Relaxed structures from a DFT study of Ge on Se's site in MgZnSe2 (P-4m2)

They can include metastable forms and reference structures, such as a clean host or a free molecule. Learned potentials proposed many of the starting structures, and made any amorphous part.

A periodic cell (GeMg12Se23Zn12, charge -2), relaxed in r2SCAN+rVV10 with forces of up to 0.22 eV/Å left:
48
Lattice="-4.0806 -8.1612 -5.8158 4.0806 -8.1612 5.8158 -8.1612 4.0806 5.8158" pbc="T T T"
Zn -5.959 -6.108 -3.045
Zn -2.198 -6.117 -3.015
Zn -2.055 -10.162 -2.894
Se -2.041 -12.212 -1.553
Se -6.144 -8.174 -1.488
Se -1.992 -8.161 -1.489
Se -6.186 -4.06 -1.483
Se -2.005 -4.069 -1.493
Mg -4.088 -4.055 -0.065
Mg -4.033 -12.276 0.027
Mg -0.001 -12.237 0.02
Mg -8.155 -8.162 0.024
Mg -4.067 -8.178 -0.039
Mg 0.006 -4.094 0.008
Mg -8.216 -4.02 0.027
Mg -0.023 -0.001 0.027
Ge 0.015 -14.279 1.403
Se -4.084 -10.203 1.525
Se -0.028 -10.147 1.524
Se -8.163 -6.098 1.519
Se -4.047 -6.105 1.472
Se 0.018 -6.125 1.535
Se 0.009 -2.093 1.527
Se -4.025 -2.047 1.522
Se -8.119 -2.025 1.584
Zn -6.12 -10.22 2.932
Zn -2.044 -10.219 2.935
Zn 1.984 -10.237 2.917
Zn -6.084 -6.111 2.86
Zn -2.035 -6.128 2.907
Zn -6.066 -2.031 2.884
Zn -1.999 -2.024 2.938
Zn 2.045 -6.128 2.962
Se -6.117 -8.128 4.241
Se -6.143 -12.286 4.264
Se -2.055 -8.153 4.312
Se 2.019 -8.198 4.269
Se -6.085 -4.08 4.284
Se -2.016 -4.094 4.311
Se -6.11 -0.004 4.304
Mg -4.121 -8.203 5.828
Mg 0.018 -8.145 5.827
Mg -8.133 -4.07 5.817
Mg -4.061 -4.093 5.827
Se -4.131 -6.141 7.331
Se -0.032 -6.138 7.36
Se -4.092 -2.051 7.355
Zn -2.064 -6.137 8.687

A periodic cell (GeMg12Se23Zn12), relaxed in r2SCAN+rVV10:
48
Lattice="-4.0806 -8.1612 -5.8158 4.0806 -8.1612 5.8158 -8.1612 4.0806 5.8158" pbc="T T T"
Ge -4.073 -6.054 -3.975
Zn -2.047 -10.078 -2.904
Zn -6.172 -6.099 -2.841
Zn -1.988 -6.062 -2.8
Se -2.131 -12.221 -1.656
Se -6.165 -8.154 -1.441
Se -1.964 -8.149 -1.417
Se -6.2 -4.053 -1.424
Se -1.987 -4.014 -1.394
Mg -4.07 -8.132 -0.003
Mg -4.104 -4.038 0.023
Mg 0.051 -8.355 0.1
Mg -8.186 -8.13 0.07
Mg -8.228 -4.005 0.09
Mg 0.029 -3.895 0.126
Se -0.035 -6.131 1.429
Se -0.008 -10.596 1.5
Se -4.037 -10.21 1.47
Se -4.075 -6.095 1.52
Se -0.007 -1.662 1.518
Se -8.161 -6.075 1.563
Se -8.115 -1.984 1.614
Se -4.086 -2.013 1.573
Zn -6.059 -10.195 2.845
Zn 1.972 -6.128 2.817
Zn -2.044 -10.272 2.913
Zn -6.095 -6.067 2.906
Zn -2.025 -6.125 2.885
Zn -2.036 -1.967 2.925
Zn -6.102 -2.012 2.998
Se -6.09 -12.213 4.249
Se -6.039 -8.157 4.224
Se -2.024 -8.185 4.245
Se 1.92 -8.175 4.18
Se -2.004 -4.061 4.245
Se -6.106 -4.081 4.353
Se -6.138 0.049 4.366
Mg -8.179 -8.439 5.501
Mg -8.227 -11.96 5.551
Mg -4.047 -8.175 5.822
Mg -0.03 -8.156 5.838
Mg -4.023 -4.066 5.806
Mg 0.007 -4.113 5.81
Se -4.09 -6.115 7.322
Se -0.044 -6.123 7.363
Se -4.074 -2.044 7.352
Zn -6.129 -6.201 8.699
Zn -2.071 -6.126 8.731

A periodic cell (GeMg12Se23Zn12, net moment 2 μB), relaxed in r2SCAN+rVV10:
48
Lattice="-4.0806 -8.1612 -5.8158 4.0806 -8.1612 5.8158 -8.1612 4.0806 5.8158" pbc="T T T"
Zn -6.239 -6.106 -3.032
Se -2.065 -12.225 -1.523
Se -6.132 -8.13 -1.545
Se -1.992 -8.138 -1.499
Se -6.152 -4.087 -1.544
Se -2.005 -4.071 -1.493
Mg -8.142 -8.138 0.014
Mg -4.075 -8.137 -0.034
Mg -8.157 -4.064 0.021
Mg -4.09 -4.082 -0.034
Mg 0.019 -4.057 0.035
Se -4.102 -10.173 1.511
Se -8.142 -6.105 1.542
Se -4.082 -6.109 1.51
Se 0.002 -6.109 1.541
Se -8.039 -2.025 1.529
Se -4.042 -2.044 1.506
Se -0.018 -10.207 1.561
Se 0.027 -2.005 1.56
Ge 0.022 -14.261 1.725
Zn -6.125 -10.186 2.913
Zn -2.081 -10.196 2.919
Zn 2.018 -10.206 2.947
Zn -10.169 -6.081 2.934
Zn -6.099 -6.102 2.918
Zn -2.051 -6.108 2.903
Zn 2.044 -6.104 2.913
Zn -10.092 -2.02 2.85
Zn -6.038 -2.027 2.934
Zn -2.033 -2.02 2.918
Se -6.127 -12.215 4.314
Se -6.116 -8.15 4.304
Se -2.067 -8.147 4.284
Se 2.004 -8.141 4.299
Se -6.1 -4.072 4.313
Se -2.049 -4.066 4.285
Se -6.109 0.012 4.322
Mg -0.038 -8.154 5.821
Mg 4.051 -8.188 5.785
Mg -8.18 -8.098 5.776
Mg -4.083 -8.146 5.842
Mg -8.133 -4.079 5.846
Mg -4.068 -4.067 5.834
Mg -0.022 -4.06 5.82
Se -0.144 -6.105 7.319
Se -4.129 -6.101 7.359
Se -4.081 -2.023 7.351
Zn -2.117 -6.11 8.764

A periodic cell (GeMg12Se23Zn12, charge +2), relaxed in r2SCAN+rVV10:
48
Lattice="-4.0806 -8.1612 -5.8158 4.0806 -8.1612 5.8158 -8.1612 4.0806 5.8158" pbc="T T T"
Ge -4.597 -6.054 -2.651
Zn -1.854 -6.125 -2.469
Se -5.95 -8.008 -1.654
Se -2.08 -12.294 -1.545
Se -5.961 -4.169 -1.538
Se -1.928 -8.279 -1.378
Se -1.886 -3.973 -1.351
Mg -8.041 -8.088 -0.073
Mg -4.026 -8.22 0.064
Mg -8.079 -4.128 0.05
Mg -3.983 -4.022 0.12
Se -4.071 -10.295 1.503
Se -4.093 -6.142 1.501
Se -4.138 -1.934 1.528
Zn -2.283 -14.132 1.599
Se 0.047 -10.326 1.61
Se 0.024 -6.16 1.559
Se -8.09 -6.149 1.553
Se -8.274 -2.071 1.595
Se 0.089 -1.961 1.588
Zn -2.049 -1.94 2.802
Zn -2.047 -10.275 2.873
Zn -6.105 -10.199 2.858
Zn -10.088 -6.123 2.931
Zn -2.065 -6.145 2.864
Zn -6.173 -2.039 2.93
Zn -6.067 -6.133 2.953
Se -2.148 -4.004 4.103
Se -2.17 -8.233 4.191
Se -6.001 -12.222 4.272
Se -6.103 -8.216 4.304
Se 2.034 -8.112 4.281
Se -6.116 -4.085 4.29
Se -6.05 0.015 4.296
Mg -8.103 3.758 5.541
Mg -0.127 -8.243 5.634
Mg -8.183 -7.987 5.645
Mg -0.164 -3.978 5.603
Mg -4.063 -4.062 5.775
Mg -4.096 -8.186 5.876
Mg -8.04 -4.158 5.93
Mg -7.986 0.007 5.949
Se -0.446 -6.104 6.967
Se -4.115 -6.093 7.333
Se -4.015 -1.998 7.265
Zn -6.048 -2.04 8.63
Zn -6.063 -6.129 8.762
Zn -2.137 -6.127 8.772

A periodic cell (GeMg12Se23Zn12, charge +4), relaxed in r2SCAN+rVV10:
48
Lattice="-4.0806 -8.1612 -5.8158 4.0806 -8.1612 5.8158 -8.1612 4.0806 5.8158" pbc="T T T"
Zn -2.117 -10.191 -2.901
Zn -6.625 -6.126 -2.55
Se -2.179 -12.259 -1.58
Se -6.161 -8.185 -1.509
Se -6.076 -4.082 -1.499
Se -2.08 -8.214 -1.437
Se -2.043 -4.012 -1.417
Mg -4.154 -8.126 0.043
Mg -8.017 -4.184 0.098
Mg -4.086 -4.152 0.094
Mg -0.099 -8.181 0.197
Mg -0.049 -4.053 0.196
Se -4.063 -10.188 1.51
Se -8.334 -2.016 1.478
Se -0.061 -10.305 1.602
Se -8.198 -6.18 1.615
Se -4.085 -6.16 1.628
Se -0.07 -6.117 1.598
Se -4.167 -2.063 1.55
Se -0.067 -1.93 1.598
Zn -6.129 -10.216 2.692
Zn -6.126 -5.839 2.779
Zn 1.967 -10.21 2.918
Zn 1.998 -6.123 2.874
Zn -2.144 -2.055 2.917
Zn -2.118 -10.193 2.953
Zn -2.048 -6.11 3.024
Zn -5.906 -2.033 3.179
Zn -9.744 -2.033 3.462
Se 1.932 -8.146 4.247
Se -2.022 -8.18 4.319
Se -2.109 -4.051 4.308
Se -6.013 -12.111 4.367
Se -6.065 -8.324 4.373
Se -6.25 -4.077 4.402
Se -6.201 0.026 4.396
Mg -8.27 -7.636 5.404
Mg -8.226 3.558 5.397
Mg -4.113 -4.066 5.822
Mg -0.083 -4.032 5.808
Mg -0.016 -8.191 5.857
Mg -3.964 -8.021 5.859
Mg -4.089 -0.031 5.862
Ge -6.531 -10.212 6.065
Se -0.055 -6.094 7.326
Se -4.139 -6.057 7.416
Se -4.137 -2.056 7.36
Zn -2.073 -6.385 8.572

A periodic cell (GeMg12Se23Zn12, charge -1, net moment 1 μB), relaxed in r2SCAN+rVV10 with forces of up to 0.11 eV/Å left:
48
Lattice="-4.0806 -8.1612 -5.8158 4.0806 -8.1612 5.8158 -8.1612 4.0806 5.8158" pbc="T T T"
Zn -2.054 -10.14 -2.911
Zn -6.071 -6.11 -2.915
Zn -2.081 -6.11 -2.909
Se -2.088 -12.227 -1.598
Se -6.155 -8.18 -1.472
Se -1.975 -8.171 -1.466
Se -6.184 -4.054 -1.463
Se -1.994 -4.052 -1.467
Mg -8.172 -8.163 0.037
Mg -4.065 -8.163 -0.034
Mg -4.084 -4.062 -0.036
Mg -8.209 -4.027 0.053
Mg 0.016 -4.008 0.052
Se -0.014 -10.341 1.481
Se -4.06 -10.207 1.496
Se -8.16 -6.103 1.534
Se -4.062 -6.111 1.492
Se -0.012 -6.127 1.484
Se -4.047 -2.044 1.533
Se 0.01 -1.903 1.49
Ge 0.006 -14.277 1.64
Se -8.113 -2.017 1.591
Zn 2.002 -10.255 2.889
Zn -6.092 -10.213 2.885
Zn -2.032 -10.236 2.909
Zn -6.092 -6.104 2.882
Zn -2.034 -6.127 2.898
Zn 2.006 -6.131 2.889
Zn -6.075 -2.035 2.926
Zn -2.004 -2.01 2.913
Se -6.082 -8.156 4.239
Se 1.975 -8.187 4.227
Se -6.109 -12.255 4.254
Se -2.037 -8.17 4.28
Se -6.093 -4.09 4.306
Se -2.012 -4.08 4.277
Se -6.121 0.006 4.322
Mg -8.196 -12.082 5.688
Mg -8.177 -8.321 5.678
Mg -4.08 -8.195 5.824
Mg -0.001 -8.155 5.832
Mg -4.047 -4.087 5.812
Mg 0.021 -4.118 5.831
Mg -8.121 -4.158 5.86
Se -4.108 -6.133 7.325
Se -0.034 -6.136 7.364
Se -4.086 -2.057 7.354
Zn -2.067 -6.144 8.706

A periodic cell (GeMg12Se23Zn12, charge +1, net moment 1 μB), relaxed in r2SCAN+rVV10:
48
Lattice="-4.0806 -8.1612 -5.8158 4.0806 -8.1612 5.8158 -8.1612 4.0806 5.8158" pbc="T T T"
Ge -4.055 -5.969 -3.825
Zn -6.342 -6.072 -2.947
Se -2.143 -12.234 -1.628
Se -6.11 -8.104 -1.541
Se -6.154 -4.073 -1.49
Se -1.963 -8.155 -1.431
Se -1.971 -4.016 -1.387
Mg -8.136 -8.119 0.022
Mg -4.068 -8.121 -0.005
Mg -4.089 -4.06 0.032
Mg 0.053 -8.303 0.106
Mg -8.174 -4.05 0.079
Mg 0.06 -3.975 0.128
Se -4.07 -10.189 1.48
Se -4.082 -6.106 1.531
Se -0.021 -6.144 1.489
Se -0.008 -10.507 1.579
Se -8.138 -6.101 1.563
Se -8.079 -2.008 1.581
Se -4.089 -2.021 1.555
Se 0.012 -1.795 1.568
Zn -6.092 -10.188 2.855
Zn -2.092 -10.224 2.923
Zn -6.093 -6.085 2.93
Zn -2.04 -6.114 2.895
Zn -10.166 -6.031 2.926
Zn -2.062 -1.993 2.917
Zn -10.034 -1.985 3.031
Zn -6.084 -2.023 2.998
Se 1.938 -8.142 4.224
Se -6.086 -12.189 4.293
Se -6.057 -8.174 4.267
Se -2.05 -8.168 4.26
Se -2.036 -4.056 4.25
Se -6.116 -4.086 4.35
Se -6.116 0.035 4.359
Mg -8.207 -8.175 5.528
Mg -4.052 -8.158 5.846
Mg -0.052 -8.171 5.829
Mg -4.047 -4.068 5.81
Mg -0.033 -4.068 5.8
Se -4.106 -6.101 7.346
Se -0.153 -6.105 7.308
Se -4.061 -2.025 7.327
Zn -6.136 -2.038 8.633
Zn -6.1 -6.169 8.749
Zn -2.118 -6.118 8.774
Mg -4.139 -4.073 11.411

A periodic cell (GeMg12Se23Zn12, charge +1, net moment 3 μB), relaxed in r2SCAN+rVV10:
48
Lattice="-4.0806 -8.1612 -5.8158 4.0806 -8.1612 5.8158 -8.1612 4.0806 5.8158" pbc="T T T"
Zn -6.328 -6.099 -2.779
Se -2.062 -12.233 -1.538
Se -6.127 -8.162 -1.512
Se -2.046 -8.172 -1.501
Se -6.125 -4.037 -1.507
Se -2.045 -4.034 -1.497
Mg -4.089 -12.21 -0.006
Mg -8.176 -8.149 0.027
Mg -4.091 -8.133 0.027
Mg 0.009 -8.148 0.029
Mg -8.171 -4.071 0.036
Mg -4.09 -4.074 0.035
Mg 0.009 -4.06 0.033
Se -4.085 -10.184 1.519
Se -0.007 -10.2 1.549
Se -8.148 -6.109 1.54
Se -4.081 -6.107 1.542
Se -0.008 -6.106 1.535
Se -8.122 -2.016 1.533
Se -4.087 -2.026 1.534
Se -0.005 -2.004 1.553
Ge 0.005 -14.26 1.718
Zn -6.121 -10.186 2.894
Zn -2.067 -10.164 2.905
Zn -10.186 -6.113 2.897
Zn -6.11 -6.1 2.925
Zn -2.042 -6.107 2.919
Zn -2.062 -2.042 2.909
Zn -6.091 -2.027 2.953
Zn -9.999 -2.021 3.058
Se -6.094 -12.218 4.29
Se -6.095 -8.158 4.288
Se -2.045 -8.144 4.298
Se 2.018 -8.137 4.286
Se -6.13 -4.071 4.311
Se -2.046 -4.065 4.293
Se -6.127 0.022 4.31
Mg -8.161 -8.037 5.716
Mg -0.011 -8.16 5.82
Mg -4.074 -8.13 5.83
Mg -4.079 -4.061 5.819
Se -4.082 -6.096 7.348
Se -0.039 -6.102 7.32
Se -4.077 -2.03 7.346
Zn -6.11 -6.094 8.714
Zn -2.061 -6.111 8.74
Zn -6.117 -2.028 8.705
Mg -4.081 -4.164 11.539

A periodic cell (GeMg12Se23Zn12, charge +3, net moment 1 μB), relaxed in r2SCAN+rVV10 with forces of up to 0.11 eV/Å left:
48
Lattice="-4.0806 -8.1612 -5.8158 4.0806 -8.1612 5.8158 -8.1612 4.0806 5.8158" pbc="T T T"
Zn -2.073 -10.161 -2.92
Zn -6.651 -6.129 -2.521
Se -2.222 -12.241 -1.625
Se -6.127 -8.192 -1.506
Se -2.066 -8.181 -1.481
Se -6.121 -4.069 -1.484
Se -2.058 -4.085 -1.478
Mg -0.225 -12.003 -0.232
Mg -4.116 -8.121 0.036
Mg -8.132 -8.172 0.074
Mg -0.054 -8.218 0.12
Mg -8.084 -4.065 0.133
Mg -4.087 -4.134 0.069
Mg -0.023 -4.032 0.095
Se -4.09 -10.186 1.522
Se -0.082 -6.119 1.52
Se -4.054 -2.062 1.545
Se -0.075 -10.313 1.582
Se -8.175 -6.132 1.59
Se -4.118 -6.149 1.613
Se -7.924 -2.015 1.641
Se -0.026 -1.937 1.556
Zn -6.147 -10.195 2.738
Zn -6.144 -5.847 2.839
Zn 1.976 -10.258 2.907
Zn 1.953 -6.132 2.858
Zn -2.061 -2.081 2.914
Zn -2.116 -10.18 2.957
Zn -2.056 -6.115 2.957
Zn -5.913 -2.023 3.089
Zn -9.642 -2.058 3.299
Se 1.854 -8.174 4.207
Se -2.084 -8.163 4.31
Se -2.091 -4.079 4.301
Se -6.1 -12.14 4.389
Se -6.132 -8.279 4.41
Se -6.163 -4.063 4.426
Se -6.113 0.032 4.415
Mg 3.877 -8.403 5.567
Mg -0.086 -4.044 5.814
Mg -0.077 -8.195 5.852
Mg -4.013 -8.134 5.912
Mg -4.075 -4.087 5.851
Ge -6.699 -10.205 6.004
Se -0.076 -6.096 7.343
Se -4.132 -6.097 7.406
Se -4.14 -2.054 7.37
Zn -2.105 -6.32 8.656

A periodic cell (GeMg12Se23Zn12, charge +3, net moment 1 μB), relaxed in r2SCAN+rVV10:
48
Lattice="-4.0806 -8.1612 -5.8158 4.0806 -8.1612 5.8158 -8.1612 4.0806 5.8158" pbc="T T T"
Zn -2.1 -10.136 -2.961
Zn -6.624 -6.121 -2.567
Se -2.237 -12.221 -1.657
Se -2.07 -8.126 -1.583
Se -2.051 -4.118 -1.625
Se -6.103 -8.177 -1.535
Se -6.079 -4.064 -1.537
Mg -4.083 -8.105 -0.003
Mg -0.088 -8.126 0.041
Mg -4.026 -4.127 -0.004
Mg -0.052 -4.046 -0.01
Mg -8.057 -8.19 0.105
Mg -7.994 -4.09 0.132
Se -4.096 -10.155 1.524
Se -0.092 -10.225 1.514
Se -0.088 -6.073 1.49
Se -4.015 -2.07 1.514
Se -0.025 -1.955 1.475
Se -8.123 -6.145 1.627
Se -4.07 -6.124 1.576
Se -7.802 -2.03 1.598
Zn -6.106 -10.257 2.842
Zn 1.95 -6.111 2.813
Zn -6.071 -5.696 2.763
Zn -2.107 -10.158 2.925
Zn 1.952 -10.236 2.857
Zn -2.019 -2.057 2.88
Zn -2.027 -6.078 2.965
Zn -9.778 -2.06 2.951
Zn -5.858 -2.026 3.093
Se 1.821 -8.155 4.157
Se -2.073 -8.134 4.284
Se -2.067 -4.042 4.294
Se -6.052 0.005 4.443
Se -6.062 -12.129 4.505
Se -6.111 -4.049 4.458
Se -6.112 -8.47 4.621
Mg -8.369 -7.739 5.449
Mg 3.837 -8.397 5.512
Mg -0.076 -8.192 5.839
Mg -0.069 -4.015 5.823
Mg -4.015 -4.066 5.884
Mg -3.931 -8.115 5.961
Ge -6.832 -10.283 6.214
Se -0.082 -6.087 7.332
Se -4.091 -6.072 7.444
Se -4.087 -2.054 7.427
Zn -2.069 -6.366 8.691

A periodic cell (GeMg12Se23Zn12, charge +2), relaxed in r2SCAN+rVV10:
48
Lattice="-4.0806 -8.1612 -5.8158 4.0806 -8.1612 5.8158 -8.1612 4.0806 5.8158" pbc="T T T"
Ge -4.257 -7.056 -3.477
Zn -6.443 -5.987 -3.208
Zn -1.971 -6.386 -2.649
Se -2.103 -12.27 -1.619
Se -5.884 -8.071 -1.602
Se -6.113 -4.153 -1.614
Se -2.001 -4.155 -1.488
Se -1.787 -8.367 -1.243
Mg -8.073 -8.065 -0.041
Mg -8.109 -4.053 0.014
Mg -4.084 -4.084 -0.024
Mg -3.922 -8.172 0.102
Se -4.095 -10.228 1.528
Se -8.092 -6.093 1.527
Se -4.067 -6.093 1.518
Se -0.007 -6.007 1.538
Se -4.138 -2.013 1.493
Se -0.029 -10.299 1.611
Se -8.233 -2.065 1.599
Se 0.036 -1.557 1.643
Zn -6.134 -10.156 2.85
Zn -2.112 -10.208 2.937
Zn -10.06 -6.082 2.948
Zn -6.056 -6.094 2.928
Zn -2.06 -6.117 2.908
Zn -6.164 -2.027 2.934
Zn -2.152 -2.003 2.88
Se 1.881 -8.174 4.114
Se -2.036 -4.023 4.199
Se -6.053 -12.177 4.254
Se -6.089 -8.167 4.284
Se -2.125 -8.165 4.268
Se -6.067 -4.062 4.308
Se -6.061 0.066 4.294
Mg -8.205 -7.756 5.491
Mg -0.077 -8.18 5.745
Mg -0.043 -4.001 5.734
Mg -4.018 -4.064 5.783
Mg -8.104 0.056 5.8
Mg -4.1 -8.182 5.887
Mg -7.924 -4.079 6.035
Se -0.25 -6.088 7.167
Se -4.131 -6.092 7.336
Se -4.035 -1.984 7.253
Zn -6.077 -2.018 8.593
Zn -6.134 -6.263 8.699
Zn -2.127 -6.083 8.719
Mg -4.17 -4.294 11.131

A periodic cell (GeMg12Se23Zn12, charge +2), relaxed in r2SCAN+rVV10 with forces of up to 0.12 eV/Å left:
48
Lattice="-4.0806 -8.1612 -5.8158 4.0806 -8.1612 5.8158 -8.1612 4.0806 5.8158" pbc="T T T"
Ge -4.199 -7.138 -3.622
Zn -6.641 -5.98 -2.859
Zn -2.024 -6.426 -2.616
Se -5.836 -8.027 -1.704
Se -2.077 -12.359 -1.566
Se -1.989 -4.203 -1.459
Se -6.14 -4.062 -1.521
Se -1.776 -8.432 -1.225
Mg -4.088 -12.153 -0.035
Mg -8.089 -8.117 0
Mg -4.059 -4.073 0.005
Mg -3.909 -8.142 0.094
Mg -8.179 -4.045 0.081
Se -4.126 -10.194 1.543
Se -8.064 -6.125 1.54
Se -4.052 -6.085 1.535
Se -0.004 -5.987 1.513
Se -4.124 -2.013 1.519
Se -0.029 -10.305 1.629
Se 0.117 -1.688 1.637
Se -8.248 -2.067 1.655
Zn -2.078 -2.043 2.823
Zn 2.04 -10.397 2.911
Zn -6.141 -10.197 2.924
Zn -2.124 -10.156 2.931
Zn -2.027 -6.098 2.914
Zn -10.022 -6.185 3
Zn -6.039 -6.109 2.953
Zn -6.156 -2.048 2.955
Se 1.819 -8.235 4.096
Se -2.002 -4.014 4.236
Se -6.06 -8.173 4.313
Se -2.115 -8.132 4.298
Se -6.058 -4.078 4.328
Se -6.037 0.044 4.3
Se -6.158 -12.191 4.362
Mg 3.834 -8.161 5.473
Mg -8.181 -7.803 5.539
Mg -0.072 -8.169 5.789
Mg -4.006 -4.085 5.793
Mg -8.08 0.138 5.816
Mg -4.085 -8.202 5.923
Mg -7.917 -4.09 6.049
Se -0.242 -6.071 7.231
Se -4.127 -6.106 7.35
Se -4.027 -2.024 7.285
Zn -6.097 -2.084 8.595
Zn -2.163 -6.068 8.781

A periodic cell (GeMg12Se23Zn12, charge +2), relaxed in r2SCAN+rVV10 with forces of up to 0.11 eV/Å left:
48
Lattice="-4.0806 -8.1612 -5.8158 4.0806 -8.1612 5.8158 -8.1612 4.0806 5.8158" pbc="T T T"
Zn -6.602 -6.126 -2.58
Se -2.316 -12.198 -1.729
Se -2.025 -4.171 -1.677
Se -2.041 -8.093 -1.624
Se -6.074 -8.178 -1.529
Se -6.072 -4.063 -1.545
Mg -0.344 -12.118 -0.299
Mg -4.164 -12.17 0.022
Mg -0.073 -8.185 -0.018
Mg -4.028 -8.109 -0.02
Mg -3.984 -4.114 -0.048
Mg -8.016 -8.19 0.144
Mg -7.989 -4.039 0.147
Se -0.126 -10.309 1.437
Se -0.107 -6.097 1.422
Se -0.002 -1.908 1.389
Se -4.131 -10.141 1.548
Se -3.934 -2.068 1.498
Se -8.09 -6.123 1.629
Se -4.062 -6.108 1.553
Se -7.657 -2.037 1.634
Zn -9.849 -2.079 2.676
Zn 1.914 -10.297 2.819
Zn 1.909 -6.121 2.78
Zn -10.254 -6.008 2.823
Zn -6.05 -5.668 2.777
Zn -2.093 -10.155 2.899
Zn -2.015 -6.073 2.943
Zn -1.939 -2.049 2.855
Zn -6.094 -10.226 2.983
Zn -5.766 -2.017 3.104
Se 1.729 -8.191 4.091
Se -2.108 -8.126 4.271
Se -2.067 -4.035 4.287
Se -6.044 -4.039 4.488
Se -5.989 0.016 4.463
Se -6.076 -12.147 4.561
Se -6.133 -8.489 4.768
Mg 3.731 -8.233 5.497
Mg -8.199 0.039 5.75
Mg -0.117 -8.183 5.843
Mg -3.975 -4.066 5.942
Mg -3.92 -8.151 6.023
Ge -7.064 -10.27 6.381
Se -0.107 -6.081 7.357
Se -4.07 -6.079 7.481
Se -4.06 -2.045 7.486
Zn -2.078 -6.224 8.841

A periodic cell (GeMg12Se23Zn12, charge +3, net moment 1 μB), relaxed in r2SCAN+rVV10:
48
Lattice="-4.0806 -8.1612 -5.8158 4.0806 -8.1612 5.8158 -8.1612 4.0806 5.8158" pbc="T T T"
Zn -6.832 -6.097 -2.773
Ge -4.091 -6.169 -2.26
Se -2.098 -12.267 -1.606
Se -2.063 -8.158 -1.599
Se -6.099 -8.114 -1.627
Se -6.074 -4.115 -1.614
Se -2.02 -4.104 -1.604
Mg -0.002 -8.154 0.044
Mg -8.123 -4.136 0.003
Mg -4.093 -8.122 0.083
Mg -4.046 -4.138 0.062
Se -7.917 -2.028 1.383
Se -4.105 -10.212 1.472
Se -0.054 -10.245 1.515
Se -8.111 -6.133 1.525
Se -0.031 -6.104 1.499
Se -4.02 -2.045 1.463
Se 0.026 -1.984 1.49
Se -4.088 -6.123 1.589
Zn -6.143 -10.203 2.832
Zn -2.107 -10.153 2.839
Zn -10.165 -6.174 2.807
Zn -2.019 -2.087 2.813
Zn -2.023 -6.102 2.913
Zn -5.97 -2.048 2.919
Zn -6.109 -6.126 2.954
Zn -9.432 -2.056 3.128
Se -6.023 -12.232 4.226
Se -2.047 -8.17 4.225
Se 2.005 -8.14 4.213
Se -2.083 -4.043 4.236
Se -6.09 -8.217 4.269
Se -6.177 -4.069 4.28
Se -6.1 0.013 4.254
Mg -8.185 -7.871 5.525
Mg -0.023 -8.226 5.724
Mg -0.051 -4.019 5.716
Mg -4.051 -8.094 5.764
Mg -4.112 -4.065 5.766
Mg -8.109 0.004 5.827
Mg -4.091 0.003 5.823
Se -0.21 -6.123 7.145
Se -4.136 -6.097 7.304
Se -4.074 -2.043 7.293
Zn -6.151 -6.082 8.629
Zn -6.119 -2.044 8.606
Zn -2.142 -6.132 8.682
Mg -4.055 -4.373 11.3

A periodic cell (GeMg24Se47Zn24, charge -2), relaxed in r2SCAN+rVV10:
96
Lattice="0 8.1612 11.6317 8.1612 -12.2419 0 8.1612 12.2419 0" pbc="T T T"
Mg 8.152 -8.148 0.016
Mg 4.068 -4.074 0.001
Mg 12.233 -4.078 0.001
Mg 8.15 -4.033 -0.001
Mg 4.017 0.04 0.027
Mg 8.146 0.028 -0.001
Mg 12.27 0.033 0.025
Mg 4.027 4.045 0.015
Mg 12.274 4.047 0.016
Mg 8.145 12.227 0.018
Ge 8.171 -10.203 1.38
Se 8.148 -6.031 1.522
Se 4.068 -2.035 1.526
Se 8.155 -1.998 1.529
Se 12.242 -2.039 1.527
Se 8.159 2.048 1.526
Se 4.062 6.12 1.518
Se 8.153 6.089 1.513
Se 12.24 6.123 1.517
Se 8.157 10.115 1.525
Se 4.101 2.045 1.566
Se 12.212 2.042 1.559
Zn 1.848 2.045 2.791
Zn 14.473 2.043 2.765
Zn 6.129 -6.131 2.923
Zn 10.168 -6.136 2.917
Zn 6.106 -2.021 2.91
Zn 10.204 -2.026 2.911
Zn 6.12 2.042 2.888
Zn 10.199 2.038 2.89
Zn 6.105 6.114 2.893
Zn 10.201 6.116 2.895
Zn 6.138 10.228 2.924
Zn 10.175 10.229 2.923
Se 6.107 -4.058 4.295
Se 10.192 -4.063 4.293
Se 2.073 -0.026 4.327
Se 6.127 0.009 4.306
Se 10.19 0.005 4.307
Se 14.247 -0.022 4.319
Se 2.063 4.114 4.314
Se 6.124 4.085 4.288
Se 10.177 4.084 4.288
Se 14.24 4.108 4.305
Se 6.109 8.147 4.286
Se 10.193 8.149 4.287
Mg 8.147 -8.167 5.757
Mg 8.149 -4.085 5.82
Mg 4.078 -0.022 5.831
Mg 8.157 -0.004 5.836
Mg 12.243 -0.022 5.826
Mg 4.074 4.102 5.8
Mg 8.15 4.109 5.816
Mg 12.229 4.1 5.798
Mg 4.071 8.169 5.813
Mg 8.15 8.177 5.806
Mg 12.228 8.171 5.816
Mg 8.156 12.23 5.766
Se 8.146 -6.141 7.325
Se 4.064 2.055 7.314
Se 8.155 2.064 7.328
Se 12.248 2.054 7.314
Se 4.102 6.127 7.331
Se 12.195 6.126 7.331
Se 8.156 10.203 7.348
Se 8.155 14.273 7.319
Se 8.152 -2.047 7.351
Se 8.148 6.146 7.351
Se 4.062 10.189 7.363
Se 12.251 10.188 7.368
Zn 6.095 2.057 8.697
Zn 10.215 2.056 8.697
Zn 2.042 6.11 8.69
Zn 14.253 6.108 8.692
Zn 6.108 6.152 8.739
Zn 10.187 6.15 8.739
Zn 6.113 10.202 8.724
Zn 10.199 10.203 8.725
Zn 6.121 14.27 8.703
Zn 10.191 14.272 8.703
Zn 6.13 -2.049 8.775
Zn 10.181 -2.05 8.765
Se 6.103 0.049 10.062
Se 10.201 0.045 10.056
Se 2.036 4.067 10.09
Se 6.11 4.1 10.099
Se 10.193 4.099 10.1
Se 14.266 4.065 10.091
Se 2.037 8.108 10.066
Se 14.257 8.106 10.07
Se 6.092 8.175 10.131
Se 10.202 8.175 10.129
Se 6.095 12.243 10.108
Se 10.211 12.245 10.109
Mg 8.152 12.223 11.612
Mg 8.151 16.288 11.617
